DFT results

Ca6Lu2O9 [P-3m1] by DFT-r2SCAN => atomic volume 13.6 Å³/atom
CsZr2As3 [R-3m] by DFT-HSE06 => calculated bandgap 0.00 eV
BaO6PdSe2 [C2/c] by DFT-HSE06 => formation enthalpy -1.33 eV per atom
Fe2SiV [Fm-3m] by DFT-r2SCAN => net magnetization 0.00 μB per atom
InPd [Pm-3m], (110) facet by DFT (LDA) => work function Φ 4.81 eV
Cu15ZnB16PSe31 [P1] by r2SCANh => formation enthalpy -0.23 eV per atom
AlGaInPt2 [P3m1] by r2SCAN+rVV10 => atomic volume 17.2 Å³/atom
CoGeTi [Pnma] by DFT-r2SCAN => ρ 7.25 g/cm³, energy relative to competing phases 8 meV per atom, energy of cohesion 5.00 eV per atom, N(EF) 0.49 per eV per atom
2H-Te2W by r2SCAN+rVV10 => formation enthalpy -0.07 eV per atom; vs observed: Te2W (Pmn21): formation enthalpy = -38 kJ/mol (single crystal, 298.15 K, fluorine combustion calorimetry)
Re3TcGa2Al2Si4 [P4mm], (100) surface by DFT-r2SCAN (remark: may be polar) => E_surf 2.23 J/m2
pre-perovskite PbTiO3 [I4/m] by DFT-HSE06 => calculated minimum direct band gap 3.51 eV
kagome metal Bi5CsTi3 by r2SCAN+rVV10 => bulk modulus B 32 GPa